First-principles data

Q: What does BEEF-vdW give for FePd6Zn5 in C2/m, no. 12?
A: The magnetization M is 0.28 μB/atom.

Task: estimate the DFT (r2SCAN) result for a (110) slab of IrRh4 (approx. thickness: 8 Å, orientation: {210} (parent cubic basis), substitution: Pt for outermost Rh).
Answer: density of states N(E) averaged over approximately EF ± 0.2 eV 1.345 states/eV per atom

Task: estimate the TM result for ScZrSe in P4/nmm (remark: doubtful: it includes the strain energy of another functional's geometry).
Answer: enthalpy of formation -1.07 eV per atom

Q: What does N12-SX give for CsLaTeS in P1, no. 1?
A: The theoretical energy gap is 2.62 eV.

Task: estimate the TASK result for W substituting for Au in Au3Cu in Pm-3m (1 in 24).
Answer: density of states N(E) averaged over approximately EF ± 0.4 eV 0.374 states/eV per atom

Task: estimate the PBEsol+DMFT result for MnReIr8 in P4/m, no. 83.
Answer: long-time d-shell moment in the paramagnet (maximum over sites) 2.895 Bohr magnetons and largest instantaneous d-shell magnetic moment 3.257 Bohr magnetons

Q: What does DFT (LDA) give for Bi substituting for Sn (site 2 of 5) in Sn5Ge8Si in Cm (1 in 15) (remark: doubtful)?
A: The ΔE_sub is 0.95 eV.

Q: What does hybrid DFT (HSE06) give for a neutral missing sulfur atom (site 1 of 2) in ordered ZnS0.4Se0.2Te0.4 in Cm, no. 8 (30-atom supercell, elemental reference states)?
A: The formation enthalpy is 3.80 eV.

Task: estimate the TM result for a (0 1 0)-oriented surface of Ga2AlB2As5 in Cm, no. 8 (film 7.4 angstroms in thickness).
Answer: theoretical energy gap 0.91 eV

Task: estimate the BEEF-vdW result for indium incorporated on the germanium sublattice in natisite-type Na2TiGeO5 (on 1 of 4 sublattice sites).
Answer: cell spin magnetic moment 1 Bohr magnetons and maximum spin magnetic moment on a single atom 0.081 Bohr magnetons

Task: estimate the r2SCAN+D3(BJ) result for a 2D form of ZrSn3S7Se in Pm, no. 6 (1 monolayer).
Answer: harmonic average of the effective mass of holes over crystal directions 0.315 m_e

Q: What does r2SCAN+D3(BJ)-ATM give for a neutral missing sodium atom (site 1 of 2) in K2Na3AuO4 in C2/m, no. 12 (30-atom supercell, elemental reference states)?
A: The formation enthalpy is 3.43 eV.